With SevenNet-l3i5+D3(BJ) (machine-learned potential), we obtain for a (0 1 0)-oriented surface of Mg₂GeSiO₆ [P2₁/c, No. 14] (film thickness 10.1 Å) a surface energy of 1.76 J m-2.

Calculations on a (1 1 0)-oriented surface of La₃Ni₃Ge₂ [Cmcm, No. 63] (film thickness 7.8 Å) with HISS (remark: doubtful: it includes the strain energy of another functional's geometry) yield a surface energy of 1.14 J m-2.

Calculations on a (1 1 0)-oriented surface of SnS₂ (stannic sulfide) [I4̄2d, No. 122] (film thickness 10.1 Å) with MS0 yield a surface energy of 0.60 J m-2.

Calculations on a (112̄0)-oriented surface of LiBa₂AgP₂ [P6̄m2, No. 187] (film thickness 8.9 Å) with SevenNet-0+D3(BJ) (machine-learned potential) yield a surface energy of 0.85 J m-2.

With DFT-r2SCAN, we obtain for the (010) surface of V9W [P21/m] (4.2 Å film) a surface energy of 2.78 J m-2.

With DFT-r2SCAN, we obtain for the (100) surface of LaBS3 [P21/m] (20.1 Å film) a surface energy of 0.26 J m-2.

With DFT-PBEsol, we obtain for a (0 0 1)-oriented surface of ScAgTe₂ [P4̄2₁m, No. 113] (film thickness 18.2 Å) a surface energy of 0.30 J m-2.

Calculations on a (1 0 0)-oriented surface of LaRhAgGa₂ [P4/nmm, No. 129] (film thickness 8.6 Å) with DFT-r2SCAN yield a surface energy of 1.18 J m-2.

With DFT-HSE06, we obtain for a (1 0 1)-oriented surface of Ta₂Nb₂Ru [I4/mmm, No. 139] (film thickness 9.4 Å) (remark: doubtful: it includes the strain energy of another functional's geometry) a surface energy of 2.97 J m-2.

Calculations on a (0 0 1)-oriented surface of KNaZnSe₂ [C2/c, No. 15] (film thickness 8.1 Å) with DFT-HSE06 yield a surface energy of 0.27 J m-2.

Calculations on the (001) surface of ZrSnO4 [C2/c] (5.7 Å film) with HISS (remark: doubtful: it includes the strain energy of another functional's geometry) yield a surface energy of 1.73 J m-2.

With DFT (LDA), we obtain for a (0 1 0)-oriented surface of B₃PAsSb [Cm, No. 8] (film thickness 5.1 Å) (remark: doubtful: it includes the strain energy of another functional's geometry) a surface energy of 1.74 J m-2.

With vdW-DF2, we obtain for a (0 1 0)-oriented surface of La₈AgGa₂ [C2/m, No. 12] (film thickness 7.7 Å) (remark: doubtful: it includes the strain energy of another functional's geometry) a surface energy of 0.75 J m-2.

With DFT (LDA), we obtain for a (1 0 0)-oriented surface of Sr₃AsSb [Pmmn, No. 59] (film thickness 7.1 Å) (remark: doubtful: it includes the strain energy of another functional's geometry) a surface energy of 0.95 J m-2.

With DFT-r2SCAN, we obtain for the (110) surface of CdSnBi2 [I-42d] (7.1 Å film) a surface energy of 0.35 J m-2.

Calculations on a (0 1 0)-oriented surface of RbCO₂ [Pbam, No. 55] (film thickness 16.9 Å) with SevenNet-0+D3(BJ) (machine-learned potential) yield a surface energy of 1.22 J m-2.

With vdW-DF3-opt1, we obtain for a (101̄0)-oriented surface of LaAg₃In₂ [P6₃/mmc, No. 194] (film thickness 12.4 Å) (remark: doubtful: it includes the strain energy of another functional's geometry) a surface energy of 1.01 J m-2.

Calculations on a (112̄0)-oriented surface of BaSrZnAl [R3m, No. 160] (film thickness 8.9 Å) with DFT (LDA) (remark: doubtful: it includes the strain energy of another functional's geometry) yield a surface energy of 0.63 J m-2.

With r2SCAN+rVV10, we obtain for a (1 0 0)-oriented surface of Li₂AgAsS₄ [I4̄2m, No. 121] (film thickness 13.9 Å) a surface energy of 0.63 J m-2.

With SevenNet-0 (machine-learned potential), we obtain for a (101̄0)-oriented surface of K₅LiSb₂ [R3̄m, No. 166] (film thickness 8.6 Å) a surface energy of 0.17 J m-2.

Calculations on a (112̄0)-oriented surface of Ba₂AuP [R3m, No. 160] (film thickness 11.4 Å) with SevenNet-0 (machine-learned potential) yield a surface energy of 0.40 J m-2.

Calculations on a (1 1 0)-oriented surface of LiNbIrAl [F4̄3m, No. 216] (film thickness 4.3 Å) with vdW-DF-C09 (remark: doubtful: it includes the strain energy of another functional's geometry) yield a surface energy of 2.52 J m-2.

With DFT-r2SCAN, we obtain for a (1 1 0)-oriented surface of TiMo₂Al [F4̄3m, No. 216] (film thickness 11.0 Å) a surface energy of 2.22 J m-2.

Calculations on the (100) surface of CdZn2SSe2 [I-4m2] (6.0 Å film) with DFT-r2SCAN yield a surface energy of 0.45 J m-2.